First-principles data

substitutional Sb on Si site 1 of plane 4, with 4 Si nearest neighbors, in sample 14 of an amorphous Ti0.50Si0.50 contact to Si was studied in r2SCAN (VASP, unrelaxed, k points: 4, spin orbit: False), where its segregation energy E_seg from the bulk equals -0.3 eV and its electron SBH shift equals -0.533 eV.

Within HSE06 + spin-orbit coupling, the P-for-Si substitution in layer 4 of wide a-Ti0.50(Si,Ge)0.50/Si0.5Ge0.5 interface sample 4 (site 1, NN: 2 Ge + 2 Si) is found to have a segregation energy E_seg from the bulk of -0.64 eV and an electron SBH shift of -0.244 eV.

a Σ3(112) grain boundary in W with Si for its tight atom was studied in r2SCAN (VASP, on a learned potential's structure, cutoff ev: 450, mesh ang: 32, semicore: True), where its grain boundary segregation energy per defect equals -0.27 eV and its interfacial energy of the grain boundary equals 0.5 J/m2.

Within r²SCAN, S_Ge in the film at the a-Ti0.50(Si,Ge)0.50/Si0.5Ge0.5 interface (wide sample 6, site 24, coordinated by 7 Ti) is found to have an added volume ΔV from the dopant of -1.69 Å3, an energy left over after taking out the dopant atom of 0.047 eV and an abs(ΔV) remaining after removal of the dopant of 0.43 Å3.

Within HSE06 (CP2K, on relaxed structures, auxiliary basis: admm-tz2p), the Si diffusion step via Si(2+)–Si(3+)–O in Si(110)–SiO2 interface model B (entry 9, with Si–Si distance 2.30 Å and Si–O–Si angle 127°) is found to have an energy of formation relative to the atom in the silicon crystal of 4.79 eV.

sample 6 of the Si/amorphous Ti0.50Si0.50 junction with Si replaced by P at site 1 of the film (neighbour shell of 2 Ti and 4 Si) was studied in r²SCAN, where its added volume ΔV from the dopant equals -2.62 Å3, its energy left over after taking out the dopant atom equals 0.00048 eV and its abs(ΔV) remaining after removal of the dopant equals 0.10 Å3.

the Sb-doped a-Ti0.33(Si,Ge)0.67/Si0.5Ge0.5 contact (sample 2, dopant on Ge site 3 in plane 1, next to 1 Ti, 2 Ge and 1 Si) was studied in r²SCAN, where its added volume ΔV from the dopant equals 6.00 Å3, its energy left over after taking out the dopant atom equals -0.00042 eV and its abs(ΔV) remaining after removal of the dopant equals 0.0057 Å3.

O2 on adsorbate-free Ru(0001) was studied in BEEF-vdW (VASP, free layers: 2, k points: 12, layers: 4), where its O2 dissociation activation energy E_a equals 0.00 eV, its reaction energy for dissociative O2 adsorption equals -5.15 eV and its work function prior to adsorption of O2 equals 5.20 eV.

Within BEEF-vdW (Quantum ESPRESSO, free layers: 2, k points: 12, layers: 4), oxygen adsorbed on Fe(110) strained by +8% is found to have an E_ads(O) at 1/4 ML of -3.38 eV.

Within r²SCAN, Sn in a void of the film (site 1, with 2 Ti and 8 Si as neighbours) at a contact of amorphous Ti0.33Si0.67 on Si, sample 1 is found to have an added volume ΔV from the dopant of 15.2 Å3, an energy left over after taking out the dopant atom of 0.00050 eV and an abs(ΔV) remaining after removal of the dopant of 0.14 Å3.

Within HSE, the Sb hop via Si2+–O–Si4+ (Si(111)/SiO2 interface, model A, crossing 5, θ(Si–O–Si) = 130°, ε = -1.2%) is found to have an energy of formation relative to the atom in the silicon crystal of 2.65 eV, an energy after the jump minus energy before of -0.140 eV and an activation barrier E_a for the diffusion jump of 0.48 eV.

a Σ27(552) grain boundary in W (structure 2) with F substituted at the loose site and H at the tight site was studied in HSE06 (our DFT code, on a learned potential's structure, mesh ang: 12), where its grain boundary segregation energy per defect equals -0.91 eV.

a (10-11) grain boundary of ruthenium whose interstitial holes 1 and 2 are both filled by O was studied in r2SCAN (our DFT code, on a learned potential's structure, coarse mesh), where its grain boundary segregation energy per defect equals -1.85 eV and its interfacial energy of the grain boundary equals -3.89 J/m2.

Within HSE06 (CP2K, on relaxed structures, arrangements: 3), the (CH2)_O→Si⁴⁺→O hop of Si at the Si(001)–SiO2 interface (model A, around no. 19, θ(Si–O–Si) = 144°, 155°) is found to have an energy after the jump minus energy before of 0.710 eV.

Within HSE06 + spin-orbit coupling, an atom of phosphorus inserted among 1 Ni and 6 Si neighbours in a void of the amorphous Ni0.50Si0.50 contact film on Si (sample no. 3, site no. 2) is found to have a segregation energy E_seg from the bulk of -0.35 eV and an electron SBH shift of -0.286 eV.

As for Si in the film (site 3, with 3 Y and 3 Si as neighbours) at a contact of amorphous Y0.33Si0.67 on Si, sample 4 was studied in r2SCAN (our DFT code, on VASP's structure), where its segregation energy E_seg from the bulk equals -1.26 eV and its electron SBH shift equals 0.097 eV.

the C dopant occupying Si site 1 in layer 2 of an amorphous Ti0.50(Si,Ge)0.50 contact to Si0.5Ge0.5 (2 Ge and 2 Si nearest neighbors, sample 17) was studied in HSE06 + spin-orbit coupling, where its segregation energy E_seg from the bulk equals -0.36 eV and its electron SBH shift equals 0.026 eV.

oxygen adsorbed on Co(0001) after dosing 300 L O2 at 200 K was studied in kinetic Monte Carlo on r2SCAN (VASP), where its oxygen coverage equals 0.37 ML.

Within HSE06 + spin-orbit coupling, substitutional In on Si site 4 of plane 4, with 4 Si nearest neighbors, in sample 9 of an amorphous Ti0.50Si0.50 contact to Si is found to have a segregation energy E_seg from the bulk of -1.18 eV and an electron SBH shift of 0.620 eV.

Se for Ge in the film (site 2, with 2 Ni and 3 Ge as neighbours) at a contact of amorphous Ni0.50Ge0.50 on Ge, sample 3 was studied in r2SCAN (our DFT code, on VASP's structure, k points: 4), where its segregation energy E_seg from the bulk equals -1.62 eV and its electron SBH shift equals -0.06 eV.

Within PET-MAD (a learned potential), a 2-fold supercell of the molybdenum Σ3(111) grain boundary containing interstitial oxygen at position 1 is found to have a grain boundary segregation energy per defect of -2.14 eV and a grain boundary excess volume of 0.315 angstrom.

Al for Si in the film (site 6, with 9 Ti as neighbours) at a contact of amorphous Ti0.62Si0.38 on Si, sample 2 was studied in r²SCAN, where its added volume ΔV from the dopant equals 1.58 Å3, its energy left over after taking out the dopant atom equals 0.00052 eV and its abs(ΔV) remaining after removal of the dopant equals 0.082 Å3.

Within HSE06 (CP2K, on a learned potential's structure), C migration along the NH–Si⁴⁺–O path (NH replacing O) at the Si(110)/SiO2 interface under -3.5% strain (model A, around site 17, Si–O–Si angles of 135° and 117°) is found to have an energy of formation relative to the atom in the silicon crystal of 3.48 eV.

a Σ5(210) grain boundary in Cu with S for its tight atom, in a 2-fold cell was studied in HSE06 (VASP, on a learned potential's structure, coarse mesh), where its grain boundary segregation energy per defect equals -0.91 eV and its interfacial energy of the grain boundary equals 0.35 J/m2.

a Σ3(111) grain boundary in Cu with substitutional O at the tight site (6-fold supercell) was studied in r2SCAN (CP2K, on a learned potential's structure, mesh ang: 28, transmission mesh ang: 130), where its specific resistance AR equals 0.546 fΩ m².

a Σ7(123) grain boundary in Rh with O in hole 2 was studied in r²SCAN, where its grain boundary segregation energy per defect equals -0.94 eV, its interfacial energy of the grain boundary equals 0.81 J/m2, its grain boundary excess volume equals 0.552 angstrom and its specific resistance AR equals 0.481 fΩ m².

the HF + Si3O3 ring reaction (F-terminated ring, F2Si site) was studied in CCSD(T) (PySCF, jul-cc-pV(D+d)Z), where its energy of reaction (Δ_rE) equals -0.488 eV.

an O adlayer on a monolayer Cu film on Ru(0001) under an imposed strain of +3% was studied in BEEF-vdW (VASP, free layers: 3, k points: 16, layers: 6), where its E_ads(O) at 1/4 ML equals -1.77 eV, its differential O adsorption energy from 1/4 to 1/2 ML equals -0.72 eV and its adsorption energy E_ads of the O added between 1/2 and 1 ML equals 0.55 eV.

substitutional P on Si site 2 of plane 2, with 4 Si nearest neighbors, in sample 2 of an amorphous Co0.50Si0.50 contact to Si was studied in r²SCAN, where its added volume ΔV from the dopant equals -0.382 Å3, its energy left over after taking out the dopant atom equals -6e-05 eV and its abs(ΔV) remaining after removal of the dopant equals 0.029 Å3.

a Σ5(210) GB in Cu with interstitial C at site 2 was studied in LDA (SIESTA, on a learned potential's structure, basis: double-ζ polarised, mesh ang: 28, transmission mesh ang: 130), where its specific resistance AR equals 0.936 fΩ m².

Within CCSD(T) (PySCF, basis: cc-pV(T+d)Z), the insertion of SiCl(SiH3) into the H3Si–NH2 bond is found to have a BE of the complex of 89.61 kJ/mol.

Within LDA (VASP, mesh ang: 32), the Co Σ27(115) GB with B segregated to the small-volume substitutional site is found to have a grain boundary segregation energy per defect of -1.81 eV.